Simulation summary

XeF₂ adsorbed on a bare InP(110) slab, coverage 0.68 per nm², reacted: split into Xe (unbound), F (on P) and F (on In), 2 Xe-F bonds opened by RPBE-D3//r2SCAN+rVV10 (remark: the same calculation in r2SCAN+rVV10 missed its lab check; other products may be lower) -> reactive adsorption energy from the gas (negative if exothermic) -4.65 eV
clean Si0.5Ge0.5(001)-2×1, strained to the lattice of Si (−2.0%), reaction Si2H6(g) → Si2H5* + H* (dissociative adsorption) at the two atoms of one dimer (bare Si and bare Si), 2.36 nm² cell by rev-vdW-DF2//r2SCAN+rVV10 (remark: not checked against measurements; one random arrangement of the alloy) -> adsorption energy of the reactant before it reacts (negative values mean binding) -0.51 eV, reaction energy ΔE, separated reactants → product -2.23 eV
[CrO₂(H₃SiO₄)(OH)] (solvent: water), tetrahedral, singlet, ligand bound by 1 O, protonated at O ×3; ligand, in any protonation state: silicate by B3LYP-D4/C-PCM with no outer waters -> Cr–O(ligand) distance 1.737 angstrom, shortest bond length from Cr to oxo 1.562 Å, longest bond length from Cr to oxo 1.567 Å, d(Cr–OH) 1.739 angstrom
Gd,Ce-codoped polar orthorhombic (Pca2_1) Hf₀.₅Zr₀.₅O₂ with Gd on 12.5% and Ce on 6.25% of the cation sites and compensating vacancies on 3.12% of the O sites, stress-free, one quasi-random Hf13Zr13Gd4Ce2O62 cell, single domain, axis 1 the long one and 3 along the polarization as counted from fluorite by HSE06 (remark: not checked against measurements; the polar phase is strongly distorted; a more distorted form of the stress-free polar phase is lower; functionals disagree widely) -> piezoelectric charge coefficient (d33) -1.9 pm/V, d33,f of a substrate-clamped film along the c axis -0.78 pm/V
SiI₃N(CH₃)₂* → SiI₂N(CH₃)₂* + I* on the Si-terminated tetragonal MoSi₂(112) surface by rev-vdW-DF2 -> transition-state Si–I bond length for the bond being broken 2.86 angstrom, magnitude of the TS imaginary frequency with the slab atoms held fixed 52 cm⁻¹, transition-state net Bader charge of the adsorbate -0.60 e, ZPE difference between transition state and initial state -0.03 eV
heavily Sb-doped Si₃Ge (P-4m2) with 2.08% substitution on the Si sublattice (7.5×10²⁰ cm⁻³), ordered alloy, periodic array of neutral dopants, site beside 2 Si and 2 Ge, at the undoped r2SCAN lattice, site symmetry mm2, no spin-orbit coupling by LAK on r2SCAN geometries (remark: not checked against measurements; another form is close in energy, and other methods may prefer it) -> root-mean-square matrix element for electron scattering by dopants, multiplied by the cell volume, at wavevector transfer 0.57 Å⁻¹ and 0.21 eV from the band edge 6 eV Å³
an O vacancy in amorphous Ga-Zn oxide (Ga:Zn = 1:5), 150-atom sample no. 6 by HISS + transition-state theory with r2SCAN prefactors (remark: a learned potential made the glass; not checked against measurements; corrected for the glass's own relaxation) -> log10 of the defect diffusivity in cm²/s, charge +2, 100 °C -19.9, log10 of the defect diffusivity in cm²/s, charge +2, 200 °C -15.9, log10 of the defect diffusivity in cm²/s, charge +2, 300 °C -13.3, log10 of the defect diffusivity in cm²/s, charge +2, 400 °C -11.4
hexagonal ruthenium (Ru) (P6₃/mmc, hexagonal), free-standing 0.7 nm thick (10-10) film, 6 atomic layers, both faces Ru-terminated and cut 0.78 Å above the next layer by PBEsol on rescaled r2SCAN geometries (remark: functionals differ widely on its moments) -> max. site magnetic moment 0.00 μ_B
Si(110) with a single hydrogen atom chemisorbed on each first-layer silicon atom, etch step (*Si)(*SiH)2SiCl + HCl(g) → (*SiH)2SiCl2 + *SiH (HCl breaking the Si-Si back bond), 1.25 nm² cell by HSE06-D3(BJ)//r2SCAN+rVV10 (remark: its k-points omit Γ, so the gap may be too wide) -> calculated Eg of the thin slab before reaction, surface states included 2.51 eV, vacuum-aligned HOMO level of the starting slab -5.71 eV, energy of the lowest unoccupied state of the initial slab, referenced to vacuum -3.20 eV, calculated HOMO–LUMO gap of the thin slab at the transition state, including surface states 2.09 eV, calculated bandgap of the thin slab with surface states in the adsorbed-product configuration 2.54 eV
vacancy-compensated Al-doped Pca2₁ Hf₀.₅Zr₀.₅O₂, Al on 6.25% of cation sites and vacancies on 1.56% of O sites, (001) film at -3% biaxial strain, one quasi-random Hf15Zr15Al2O63 cell, lowest unconstrained path found for polarization reversal in 32 formula units by HSE06 on r2SCAN+rVV10 geometries (remark: not checked against measurements) -> ferroelectric switching barrier 34.6 meV per formula unit
C-type yttrium oxide, K(Y) defect, on the 8a site with 6 O neighbours at a mean 2.28 Å by DD-RSH-CAM (remark: the host's gap may be too wide) -> ε(+1/+2) − Ev 1.80 eV, Ec − ε(+1/+2) 5.28 eV, ε(-1/+1) − Ev 1.96 eV, Ec − ε(-1/+1) 5.12 eV, ε(-2/-1) − Ev 2.46 eV, Ec − ε(-2/-1) 4.62 eV
Si dangling bond (backed by two Si and one O) with added F near the interface of HfO2/SiO2 on Si(001), 0.6 Å into the Si from interface 1, the upper (001) face of Si against SiO2 by HISS (remark: one site in one model; the site was built around H, so may be tight; a lower structure may be missing; not checked against measurements) -> reaction energy ΔE for passivation with a reservoir of F₂ molecules (Fermi level in the middle of the silicon band gap, negative when exothermic) -5.44 eV, ΔE_rxn for passivation (HF in, 1/2 H₂ out, EF at Si midgap, neg. = exothermic) -2.40 eV
t-hafnium oxide, Niᵢ defect by DD-RSH-CAM (remark: a lower state may be missing; less sure for a partly filled d or f shell; this method missed its lab check) -> ε(+2/+4) − Ev 1.85 eV, Ec − ε(+2/+4) 5.47 eV, ε(+1/+2) − Ev 5.26 eV, Ec − ε(+1/+2) 2.06 eV, ε(-2/+1) − Ev 6.24 eV, Ec − ε(-2/+1) 1.07 eV
amorphous 1:3:2 indium-gallium-zinc oxide, Ga atom (with a share of the trapped electrons; neighbours O at 1.84, 1.85 and 1.87 Å; nearest metal In at 2.70 Å; 1.59 Å from the defect) at an O vacancy (charge 0; the missing O was bonded to 2 In and 1 Ga; nearest metals Ga at 1.6 Å, In at 1.7 Å, In at 2.2 Å, Zn at 2.7 Å and Ga at 2.7 Å) by r2SCAN (remark: not checked against measurements; a learned potential made the glass; with the core hole its sign may differ) -> initial-state contribution to the Ga 1s binding energy shift from the average over Ga atoms in the defect-free film -0.03 eV, initial-state Ga 1s core-level binding energy shift relative to the same atom in the defect-free structure 0.18 eV
gaseous Rh(CO)4⁻, anion of: tetracarbonylrhodium by ωB97M-V//ωB97X-D3(BJ) -> ground-state spin multiplicity (2S + 1) 1
the aqueous cleavage of the Ge-N bond of Ge(OH)3-NH2 (a cluster model of the oxidised surface of a nitride of Ge) by OH⁻, 3 further explicit waters, etchant at 1 mol/L, associative path by ωB97M-V/SMD//B3LYP-D4 (remark: this method missed its lab check) -> reactant-complex free energy at 25 °C, referenced to the free reactants -0.6 kJ/mol, Gibbs free energy of the first transition state (Ge-O bond formation and H transfer) relative to the separated reactants at 25 °C 27.9 kJ/mol, Gibbs free energy of the first intermediate (adduct) relative to the separated reactants at 25 °C -7.9 kJ/mol, G_rel of the 2nd TS (H transfer, 25 °C, reference: reactants at infinite separation) 14.1 kJ/mol, relative Gibbs energy of the adduct INT2 (25 °C, separated reactants as zero) -2.1 kJ/mol, G(TS3, H transfer) − G(isolated reactants) at 25 °C -1.0 kJ/mol